First-principles data

Formula & Symmetry & Method & Tuned short-range Fock exchange fraction α [%] & Wannier spread Ω of the orbital used for tuning [Å²] \\
\hline
Br5CsGe2 & Cm & an optimally tuned hybrid (PBE-based) & 42.2 & 1.82 \\
cesium molybdenyl iodate & Pna21 & an optimally tuned hybrid (PBE-based) & 26.2 & 0.92 \\
zinc perrhenate & P-3m1 & an optimally tuned hybrid (PBE-based) & 24.5 & 1.07 \\
Bi2AuGeSe5 & P2/m & an optimally tuned hybrid (PBE-based) & 20.9 & 4.34 \\
CHg2NS & C2/m & an optimally tuned hybrid (PBE-based) & 34.3 & 3.33 \\
BIn3O6 & R3 & an optimally tuned hybrid (PBE-based) & 24.6 & 0.98 \\
beta-magnesium arsenide & - & an optimally tuned hybrid (PBE-based) & 28.2 & 3.32 \\
PdRb2Se2 & Immm & an optimally tuned hybrid (PBE-based) & 30.2 & 2.54 \\
Br2CsInS & Pnma & an optimally tuned hybrid (PBE-based) & 29.6 & 2.12 \\
Li2PbS4Sn & I-42m & an optimally tuned hybrid (PBE-based) & 26.7 & 3.71 \\
AlAsCl6 & P-3 & an optimally tuned hybrid (PBE-based) & 39.7 & 1.30 \\
CsGaSbBr7 & Cm & an optimally tuned hybrid (PBE-based) & 46.7 & 1.66 \\
K3S2Se2Ta & Fmm2 & an optimally tuned hybrid (PBE-based) & 35.3 & 2.49 \\
CsCuO & Cmcm & an optimally tuned hybrid (PBE-based) & 27.2 & 1.99 \\
ordered Mg0.75Zn0.25O & I4/mmm & an optimally tuned hybrid (PBE-based) & 32.3 & 0.89 \\
petedunnite (CaO6Si2Zn) & C2/c & an optimally tuned hybrid (PBE-based) & 34.1 & 0.88 \\